Calculated properties

PBEsol gives the band of the O-H stretch of OH bonded to Zr (the 2nd highest in wavenumber of 3 such; one mode per cell) at the reacting site before the step Zr-O-H* + Hf(NMe2)4 → Zr-O-Hf(NMe2)3* + HNMe2 (earlier: ZrCl4 binds at O-H and loses Cl as HCl, then H2O replaces the grafted group's Cl with OH, releasing HCl (three times)) on OH-terminated α-cristobalite SiO2(101) with 4.9 single Si-OH groups per nm² (computational cell 1.6 nm² in area) (remark: such values missed their lab check in r2SCAN+rVV10) a harmonic wavenumber of 3742 cm-1.